Computed values

Within AM05, Ca3HfZr2N6 (C2/m, No. 12) is found to have a hole mass (harmonic mean over directions) of 0.394 m_e.

RbHgF (P4/nmm, No. 129) was studied in GGA-PBEsol, where its hole mass (harmonic mean over directions) equals 0.940 m_e, its shear modulus (Hill average) equals 8.59 GPa, its Young's modulus (Hill average) equals 22.45 GPa, its elastic constant C11 equals 38.21 GPa and its elastic constant C12 equals 23.71 GPa.

ScInCdSe3 (Cmcm, No. 63) was studied in TM, where its hole mass (harmonic mean over directions) equals 0.783 m_e.

Within GGA-PBEsol, LaAuSe2 (Pnnm, No. 58) is found to have a hole mass (harmonic mean over directions) of 0.639 m_e, a shear modulus (Hill average) of 14.19 GPa, a Young's modulus (Hill average) of 38.44 GPa, a Poisson's ratio (Hill average) of 0.354 and a longitudinal speed of sound in a polycrystal of 2.891 km/s.

Within r²SCAN+rVV10, In2Al2Te3S3 (Cm, No. 8) is found to have a hole mass (harmonic mean over directions) of 0.469 m_e.

Within HLE17, BeZnTeS (Cm, No. 8) (remark: doubtful) is found to have a hole mass (harmonic mean over directions) of 0.429 m_e.

Na3InI6 (R-3, No. 148) was studied in GGA-PBEsol, where its hole mass (harmonic mean over directions) equals 0.648 m_e, its shear modulus (Hill average) equals 5.31 GPa, its Young's modulus (Hill average) equals 14.04 GPa, its elastic constant C11 equals 17.12 GPa, its elastic constant C12 equals 7.78 GPa and its elastic constant C13 equals 12.54 GPa.

KTlS5 (Cm, No. 8) was studied in r²SCAN, where its hole mass (harmonic mean over directions) equals 1.598 m_e.

ordered MgSe0.8Te0.2 (R3m, No. 160) was studied in LDA, where its hole mass (harmonic mean over directions) equals 0.477 m_e.

Within OFR2, CsRbLi4Cl6 (C2/m) is found to have a hole mass (harmonic mean over directions) of 1.220 m_e.

Within optPBE-vdW, YTeH (P6_3/mmc, No. 194) is found to have a hole mass (harmonic mean over directions) of 0.371 m_e, a shear modulus (Hill average) of 52.71 GPa, a Young's modulus (Hill average) of 125.6 GPa, an elastic constant C11 of 131.5 GPa and an elastic constant C12 of 35.37 GPa.

Within r²SCAN, KBaYWO6 (F-43m, No. 216) (remark: doubtful) is found to have a hole mass (harmonic mean over directions) of 1.679 m_e.